Calculated properties

the Cu3TaSe4 (110)/ZnGeAs2 (110) heterojunction was studied in r2SCAN+rVV10 with HSE06 band edges, where its valence offset (film less substrate) equals -0.43 eV and its conduction offset (film less substrate) equals 0.95 eV.
the LaSF (001)/MgGeAs2 (100) heterojunction was studied in r2SCAN+rVV10 with HSE06 band edges, where its valence offset (film less substrate) equals -2.15 eV and its conduction offset (film less substrate) equals -1.31 eV.
the rhombohedral Ga2O3 (0001)/SnSb2Te4 (0001) heterojunction was studied in r2SCAN+rVV10 with HSE06 band edges, where its valence offset (film less substrate) equals -2.11 eV and its conduction offset (film less substrate) equals 2.30 eV.
Within r2SCAN+rVV10 with HSE06 band edges, the Ca2Nb2O7 (110)/La2Zr2O7 (110) heterojunction is found to have a valence offset (film less substrate) of 1.55 eV and a conduction offset (film less substrate) of -1.07 eV.
the cubic CdSe (110)/AlInAs2 (100) [zincblende (110)] heterojunction, lattice match 3 was studied in r2SCAN+rVV10 with dielectric-dependent hybrid r2SCAN band edges (remark: this method missed its lab check), where its valence offset (film less substrate) equals -0.89 eV and its conduction offset (film less substrate) equals -0.73 eV.
the AlSb (110)/InGaSb2 (112) [zincblende (110)] heterojunction was studied in r2SCAN+rVV10 with dielectric-dependent hybrid r2SCAN band edges (remark: not checked against measurements), where its valence offset (film less substrate) equals -0.66 eV and its conduction offset (film less substrate) equals 0.96 eV.
the ZnTe (110)/BaCu2Se2 (001) heterojunction was studied in r2SCAN+rVV10 with HSE06 band edges, where its valence offset (film less substrate) equals -0.27 eV and its conduction offset (film less substrate) equals 0.08 eV.
the BeTe (110)/CdSnP2 (110) heterojunction was studied in DFT-HSE06 (remark: not checked against measurements), where its valence offset (film less substrate) equals 0.11 eV and its conduction offset (film less substrate) equals 1.29 eV.
Within r2SCAN+rVV10 with HSE06 band edges, the RuS2 (100)/SrMoO4 (001) heterojunction is found to have a valence offset (film less substrate) of 2.95 eV and a conduction offset (film less substrate) of -0.49 eV.
the La2Si2O7 (011)/SiGe (110) heterojunction was studied in r2SCAN+rVV10 with HSE06 band edges, where its valence offset (film less substrate) equals -2.38 eV and its conduction offset (film less substrate) equals 3.56 eV.
the AgScO2 (0001)/BaTiSi3O9 (0001) heterojunction was studied in r2SCAN+rVV10 with HSE06 band edges, where its valence offset (film less substrate) equals 1.89 eV and its conduction offset (film less substrate) equals 0.34 eV.
Within r2SCAN+rVV10 with HSE06 band edges, the Ta3N5 (001)/Tm2O2S (0001) heterojunction (remark: 4f levels left out) is found to have a valence offset (film less substrate) of 0.10 eV and a conduction offset (film less substrate) of -1.80 eV.
Within r2SCAN+rVV10 with HSE06 band edges, the MgAl2O4 (100)/YN (100) heterojunction is found to have a valence offset (film less substrate) of -3.56 eV and a conduction offset (film less substrate) of 2.64 eV.
the AlInAs2 (112) [zincblende (110)]/ZnSnAs2 (110) heterojunction, lattice match 2 was studied in r2SCAN+rVV10 with HSE06 band edges (remark: not checked against measurements), where its valence offset (film less substrate) equals -0.28 eV and its conduction offset (film less substrate) equals 0.48 eV.
Within r2SCAN+rVV10 with HSE06 band edges, the YInO3 (11-20)/ZrS2 (0001) heterojunction is found to have a valence offset (film less substrate) of -0.25 eV and a conduction offset (film less substrate) of 1.65 eV.
Within r2SCAN+rVV10 with HSE06 band edges, Fm-3m RbCl(100) on I4/mmm Ca4As2O(001) is found to have a valence offset (film less substrate) of -4.38 eV and a conduction offset (film less substrate) of 0.05 eV.
Within r2SCAN+rVV10 with HSE06 band edges, the t-ZrO2 (101)/KAuO2 (001) heterojunction is found to have a valence offset (film less substrate) of -4.44 eV and a conduction offset (film less substrate) of -1.65 eV.
Within r2SCAN+rVV10 with HSE06 band edges, Pm-3m SrTiO3(110) on Ia-3 Y2O3(110) is found to have a valence offset (film less substrate) of 0.17 eV and a conduction offset (film less substrate) of -2.17 eV.
Within r2SCAN+rVV10 with HSE06 band edges, the BAs (110)/Cu2CdSiTe4 (110) heterojunction is found to have a valence offset (film less substrate) of -0.22 eV and a conduction offset (film less substrate) of 0.40 eV.
Within DFT-HSE06, the CuInSe2 (101)/CdSiAs2 (101) heterojunction (remark: this method missed its lab check) is found to have a valence offset (film less substrate) of -0.40 eV and a conduction offset (film less substrate) of -1.12 eV.
the SiO2 (001) (P41212)/MgSc2S4 (100) heterojunction was studied in r2SCAN+rVV10 with HSE06 band edges, where its valence offset (film less substrate) equals -2.77 eV and its conduction offset (film less substrate) equals 2.18 eV.
the Ba2HfS4 (001)/TeO2 (100) heterojunction was studied in r2SCAN+rVV10 with HSE06 band edges, where its valence offset (film less substrate) equals 0.97 eV and its conduction offset (film less substrate) equals -1.53 eV.
Within r2SCAN+rVV10, I-42d CdSiAs2(110) on P-4m2 AlGaAs2(112) [zincblende (110)], fit 3 (remark: not checked against measurements) is found to have a valence offset (film less substrate) of 0.07 eV and a conduction offset (film less substrate) of -0.18 eV.
the YTaO4 (010)/Pr2O2S (0001) heterojunction was studied in r2SCAN+rVV10 with HSE06 band edges (remark: 4f levels left out), where its valence offset (film less substrate) equals -2.30 eV and its conduction offset (film less substrate) equals -0.55 eV.
the AgAlSe2 (101)/MgSiAs2 (101) heterojunction, lattice match 2 was studied in r2SCAN+rVV10 (remark: this method missed its lab check), where its valence offset (film less substrate) equals 0.05 eV and its conduction offset (film less substrate) equals 0.38 eV.
the InGaP2 (001) [zincblende (100)]/CuBr (100) heterojunction, lattice match 2 was studied in r2SCAN+rVV10 with dielectric-dependent hybrid r2SCAN band edges (remark: not checked against measurements), where its valence offset (film less substrate) equals -0.05 eV and its conduction offset (film less substrate) equals -0.83 eV.
the Ba2CaWO6 (112)/SrBi2O4 (100) heterojunction was studied in r2SCAN+rVV10 with HSE06 band edges, where its valence offset (film less substrate) equals -0.57 eV and its conduction offset (film less substrate) equals 0.14 eV.
the CrGeTe3 (0001)/AgScSe2 (10-10) heterojunction was studied in r2SCAN+rVV10 with HSE06 band edges, where its valence offset (film less substrate) equals 0.63 eV.
Within r2SCAN+rVV10 with HSE06 band edges, the Y2SiO5 (20-1)/Li2ZrF6 (10-11) heterojunction is found to have a valence offset (film less substrate) of 2.63 eV and a conduction offset (film less substrate) of 0.21 eV.
the YNiBi (110)/Sb2S3 (100) heterojunction was studied in r2SCAN+rVV10 with HSE06 band edges, where its valence offset (film less substrate) equals 1.04 eV and its conduction offset (film less substrate) equals -0.52 eV.
the AgInSe2 (110)/InP (110) heterojunction was studied in DFT-HSE06 (remark: not checked against measurements), where its valence offset (film less substrate) equals -0.06 eV and its conduction offset (film less substrate) equals -0.56 eV.
Within r2SCAN+rVV10 with HSE06 band edges, the BaMg2Sb2 (0001)/Y2S3 (10-1) heterojunction is found to have a valence offset (film less substrate) of 1.62 eV and a conduction offset (film less substrate) of 0.44 eV.